| formula | symmetry | case | theory | remark | result |
|---|---|---|---|---|---|
| amorphous SiO2 with 4.1 Si-CH3 per nm² | - | F atom (in C5H2F6O2; bonded to C; one of 6 alike) of reacted hexafluoroacetylacetone (enol) (turned into C6H5F6O2 (with CH3 from the slab, on Si)), coverage 0.69 per nm² | HSE06 ΔSCF on r2SCAN+rVV10 geometries | not checked against measurements; one small patch, and a learned potential made the glass; other products may be lower | core-level F 1s binding-energy shift relative to F bonded to C in gaseous Hhfac, a mean over 6 such atoms -1.36 eV |
| adsorbate-free Al(111) | - | F atom (in F4W; bonded to W, and to Al of the surface; one of 3 alike) of the adsorbed product of the step WF5* → WF4* + F* (earlier: WF6 dissociates at its bond to F), surface concentration Γ = 0.91 nm⁻² | PBEsol ΔSCF on r2SCAN+rVV10 geometries | not checked against measurements; not fully relaxed in its magnetic state; may be in another magnetic state; the product may have lower forms | ΔBE(F 1s) vs. F bonded to W in WF$_6$(g) (adsorbate-free surface work function Φ added) -3.62 eV |
| surface-fluorinated monoclinic HfO$_2$(001) bearing 7.6 bridging fluorine atoms per square nanometer | - | F atom (bonded to C, and to Hf of the surface) of intact adsorbed CF4, surface concentration Γ = 0.95 nm⁻² | HSE06 ΔSCF on r2SCAN+rVV10 geometries | not checked against measurements; one of several forms of this termination; the surface is metastable, as it has a lower form | F 1s binding energy shift relative to F bonded to C in gas-phase CF$_4$ -0.51 eV |
| 4H-SiC | P63mc | S on C's site next to interstitial F, 4H polytype, charge +1, on the C site with 4 Si at 1.88 to 1.90 Å, atom: F with 3 Si at 1.91 to 1.93 Å, 1 S at 2.23 Å and 5 C at 2.29 to 2.35 Å, part of the defect | HSE06 ΔSCF on r2SCAN geometries | such values missed their lab check, which had only other elements | F 1s binding energy minus that of fluorine substituting for carbon in charge state +1 -2.11 eV |
| bare (101) surface of anatase TiO$_2$ | - | F atom (in F3Si; bonded to Si, and to Ti of the surface) of reacted SiF4 (split into F3Si (on O and Ti) and F (on Ti)), surface concentration Γ = 0.86 nm⁻² | r2SCAN ΔSCF on r2SCAN+rVV10 geometries | not checked against measurements; other products may be lower | F 1s binding energy shift relative to F bonded to Si in gas-phase SiF$_4$ -1.80 eV; ΔBE_initial(F 1s) vs. F bonded to Si in SiF$_4$(g) 0.14 eV; final-state effect on the F 1s core-electron binding energy shift from F bonded to Si in gaseous SiF$_4$ -1.94 eV |
| adsorbate-free Ru(0001) | - | F atom (bonded to Ti, and to Ru of the surface; F-Ti 1.93 Å, F-surface Ru 2.19 Å; one of 2 alike) of intact adsorbed TiF4, surface concentration Γ = 0.99 nm⁻² | r2SCAN ΔSCF on r2SCAN+rVV10 geometries | not checked against measurements | ΔBE(F 1s) vs. F bonded to Ti in TiF$_4$(g) (adsorbate-free surface work function Φ added) -4.04 eV; F 1s BE shift, initial-state part (adsorbate-free surface WF added, reference: F bonded to Ti in gas-phase TiF$_4$) -1.00 eV; electronic relaxation part of the work-function-corrected fluorine 1s XPS shift vs. F attached to Ti in TiF$_4$ vapour (Φ of the adsorbate-free surface added) -3.04 eV |
| (111)-oriented TiN with one NH on every N site of the next growth layer | - | F atom (in F2HN, which has no bond to the surface; bonded to N; one of 2 alike) of reacted NF3 (split into F2HN (with H from the slab, with no bond to the surface) and F (on Ti)), surface concentration Γ = 1.08 nm⁻² | RPBE ΔSCF on r2SCAN+rVV10 geometries | not checked against measurements; an idealized termination; other products may be lower; a charge-transfer final state, so the main line may lie higher | ΔBE(F 1s) vs. F bonded to N in NF$_3$(g) (adsorbate-free surface work function Φ added) -5.85 eV |
| Si(100)(2×1) with 0.5 ML NH$_2$ and 0.5 ML H paired on each dimer, with NH$_2$ confined to one side of the row | - | F atom (in C4F6; bonded to C; one of 6 alike) of reacted hexafluorobutadiene (turned into C4H4F6N2 (with H4N2 from the slab, on Si)), surface concentration Γ = 0.85 nm⁻² | HSE06 ΔSCF on r2SCAN+rVV10 geometries | not checked against measurements; other products may be lower | F 1s core-level shift vs. the mean of the 6 F atoms bonded to C in gas-phase C$_4$F$_6$ -3.48 eV |
| Ge(100)(2×1) with 0.5 ML OH and 0.5 ML H paired on each dimer, with OH confined to one side of the row | - | F atom (bonded to Ge of the surface) of reacted XeF2 (split into Xe (with no bond to the surface) and 2 × F (on Ge)), surface concentration Γ = 0.78 nm⁻² | r2SCAN ΔSCF on r2SCAN+rVV10 geometries | not checked against measurements; other products may be lower | F 1s binding energy shift relative to F bonded to Xe in gas-phase XeF$_2$ -2.03 eV; ΔBE_initial(F 1s) vs. F bonded to Xe in XeF$_2$(g) -0.12 eV; final-state effect on the F 1s core-electron binding energy shift from F bonded to Xe in gaseous XeF$_2$ -1.91 eV |
| clean ($\bar{1}$11) face of ZrO$_2$ in the monoclinic phase | - | F atom (in CF; bonded to C) of reacted CF2 (split into CF (on O and Zr) and F (on Zr)), surface concentration Γ = 0.75 nm⁻² | PBEsol ΔSCF on r2SCAN+rVV10 geometries | not checked against measurements; other products may be lower | F 1s binding energy shift relative to F bonded to C in gas-phase CF$_2$ -3.53 eV |
| Mo(110) with half a monolayer of O adsorbed at three-fold hollows in a (2×1) pattern | - | F atom (bonded to C; one of 6 alike) of intact adsorbed hexafluoroacetylacetone (enol), surface concentration Γ = 0.89 nm⁻² | r2SCAN ΔSCF on r2SCAN+rVV10 geometries | not checked against measurements; at best metastable, as a reacted form is lower | core-level F 1s binding-energy shift (relative to F bonded to C in gaseous Hhfac, a mean over 6 such atoms, after adding the adsorbate-free surface's work function) -1.93 eV; initial-state part of the F 1s shift (relative to F bonded to C in gaseous Hhfac, a mean over 6 such atoms, after adding the adsorbate-free surface's work function) -0.06 eV; final-state (screening) part of the F 1s shift (relative to F bonded to C in gaseous Hhfac, a mean over 6 such atoms, after adding the adsorbate-free surface's work function) -1.87 eV |
| α-GaN | - | F interstitial defect adjacent to a Li-for-Ga substitution (F$_\text{i}$–Li$_\text{Ga}$), charge -1, atom: F with 1 N at 1.49 Å and 1 Li at 1.75 Å, part of the defect | r2SCAN ΔSCF | such values missed their lab check, which had only other elements | F 1s binding energy minus that of fluorine substituting for nitrogen in charge state +2 -1.64 eV; F 1s initial-state CLS vs. F_N (q = +2) -1.53 eV; final-state component of the F 1s CLS (vs. F_N with q = +2) -0.11 eV |
| pristine rutile SnO$_2$(110) | - | F atom (bonded to Sn of the surface) of reacted MoF6 (split into F5Mo (on O and Sn) and F (on Sn)), surface concentration Γ = 0.78 nm⁻² | PBEsol ΔSCF on r2SCAN+rVV10 geometries | not checked against measurements; other products may be lower | F 1s binding energy shift relative to F bonded to Mo in gas-phase MoF$_6$ -3.52 eV |